DFT results

According to DFT-PBEsol, a (001) film of Y2PtSi (about 7 Å thick (on the ordered crystal's own axes), with Sc for the outermost Y) has a WF of 3.2 eV.
According to DFT-HSE06, Rb2AgPS4 (P-1, no. 2) has a mean atomic volume of 28 Å3/atom.
At the DFT-r2SCAN level, the (110) surface of Ta2WAl (P4/mmm) (7.0 Å film) shows a density of states within about 0.2 eV of the Fermi energy of 0.686 states/eV per atom.
At the DFT-HSE06 level, substitutional Fe on the Mn site (Fe_Mn) in FrRbMnF5 (Pmmm, no. 47) (sublattice concentration 1/4) shows a cell parameter a of 4.183 angstrom, a cell parameter along the b axis of 6.139 angstrom, a c lattice constant of 6.731 angstrom, a mean dopant-site bond length (CN = 4) of 1.925 angstrom and a ΔV/V (per-atom volumes) of 0.336 %.
At the SevenNet-l3i5 (machine-learned potential) level, substitutional Hf on the Sb site (Hf_Sb) in Ag3SbTe4 (Pmn21, no. 31) (sublattice concentration 1/4) shows an energy of substitution of -1.8 eV.
According to DFT-PBEsol, a neutral vacant Ca site (Vac_Ca) in Ca2Pt4Zn3Sn (P-4m2, no. 115) (supercell size: 30 atoms, reference: pure elements) has a formation energy of 3.8 eV.
According to mBJ, a neutral vacant Cl site (Vac_Cl) in BaPbCl4 (P4/mmm, no. 123) (24 atoms per supercell) has a net spin magnetisation per cell of 1 μ_B and a maximum local spin moment of 0.217 μ_B.
According to DFT-PBEsol, substitutional S on the N site (S_N) (site 1 of 4) in TiNbW4N6 (Pmm2, no. 25) (sublattice concentration 1/12) has a density of states within about 0.4 eV of the Fermi energy of 0.426 states/eV per atom.